Crystal	Symmetry	System	Theory	Remark	Pair interaction energy (negative = attractive) [eV]
GaGe<sub>8</sub>Si<sub>3</sub>	No. 1	well-separated dopants	PET-OMAD-S (machine-learned potential)	-	0.179
GeSn3PO7	P1	close pair	SCAN	doubtful: it includes the strain energy of another functional's geometry	-1.999
In3Al5GaN9	Cm	close pair	rSCAN	doubtful: it includes the strain energy of another functional's geometry	0.014
BiSi<sub>15</sub>	No. 1	middle dopant–dopant configuration	SCAN	doubtful: it includes the strain energy of another functional's geometry	0.309
B<sub>11</sub>SiAs<sub>2</sub>	No. 1	well-separated dopants	RPBE	doubtful: it includes the strain energy of another functional's geometry	1.117
Na<sub>4</sub>Cu<sub>2</sub>Ti<sub>2</sub>S<sub>7</sub>Cl	No. 156	well-separated dopants	r2SCAN	doubtful: the cells may differ in a second way, such as a distortion that only some of them made, so their differences needn't come from the stated change	-1.905
Al<sub>6</sub>InGeP<sub>6</sub>As<sub>2</sub>	No. 1	near configuration	optB88-vdW	doubtful: it includes the strain energy of another functional's geometry	-0.059
Zn15P2S13	P1	far pair	MACE-MPA-0 (machine-learned potential)	-	0.045
Re<sub>18</sub>SeN<sub>5</sub>	No. 3	middle dopant–dopant configuration	PBEsol	doubtful	-0.495
W<sub>9</sub>Ga<sub>2</sub>Si<sub>16</sub>	No. 1	middle dopant–dopant configuration	r2SCAN+SOC	doubtful: it includes the strain energy of another functional's geometry	0.147
In<sub>2</sub>Sc<sub>2</sub>Cd<sub>2</sub>O<sub>7</sub>N	No. 8	near configuration	PBE	doubtful: it includes the strain energy of another functional's geometry	-1.367
Bi7Sb	C2/m	close pair	PBEsol	-	0.009
Li<sub>7</sub>ZnSi<sub>4</sub>	No. 8	middle dopant–dopant configuration	r2SCAN	doubtful	0.004
Zr<sub>2</sub>Mo<sub>2</sub>S<sub>7</sub>Br	No. 8	well-separated dopants	revPBE	doubtful: it includes the strain energy of another functional's geometry	1.160
ordered In<sub>3</sub>Te<sub>3.5</sub>Se<sub>0.5</sub>	No. 12	near configuration	LDA	doubtful: it includes the strain energy of another functional's geometry	-0.017
Cd<sub>9</sub>TeSe<sub>8</sub>	No. 160	well-separated dopants	PBE	-	-0.030